Computed values

pristine TiN(100), bis(cyclopentadienyl)dihydridomolybdenum adsorbed on a full inhibitor layer of acetylacetone (enol) (bound by Hacac → C5H7O2* + ½ H2; 3.4 per nm²), less one molecule per cell,, 1.78 nm² cell, gas at 10 Pa
functional: transition-state theory on rev-vdW-DF2//r2SCAN+rVV10
remark: not checked against measurements; with estimated vibrations
lg θeq for molecular adsorption at 250 °C, with no reactions considered: -9.7

glassy Ga2O3, O atom (bonded to 3 Ga at 1.82 to 1.99 Å), defect-free, quenched sample 2
functional: HSE06 on r2SCAN geometries
remark: such values missed their lab check; a learned potential made the glass
C_Q(¹⁷O): 5.29 MHz

sapphire (Al2O3), Mg at the Al position neighboring a H interstitial, charge +1, spin 1/2, about C1 symmetry, nucleus: O with 3 Al at 1.80 to 1.84 Å, 2.67 Å from the atom with the most spin
functional: DD-PBE0 on HSE06 geometries
remark: this charge is never the stable one
isotropic hyperfine parameter a for ¹⁷O: -5.65 MHz
anisotropic part b of the ¹⁷O hyperfine interaction (A∥ = a_iso + 2b): -4.48 MHz
oxygen-17 quadrupole coupling constant (QCC): 3.74 MHz
Voronoi spin population of the atom: 0.023 electrons

diamond cubic Si (Fd-3m), substitutional S neighboring a C interstitial, charge +1, spin 1/2, about Cs symmetry
functional: r2SCAN on HSE06 geometries
sum of C atomic spin populations: 0.42 electrons
sum of S atomic spin populations: 0.01 electrons
sum of Si atomic spin populations: 0.57 electrons